Calculated properties

According to r²SCAN+rVV10 with HSE06 band edges, Oᵢ in Te₂SO₇ (Pmn2₁, orthorhombic) (in the growth that favours it most) (remark: The perfect crystal gains by a distortion that a defect or a carrier set off in another calculation, so it is probably unstable at 0 K, and these numbers are for the undistorted form) has a formation energy with Fermi level in mid gap of 1.66 eV.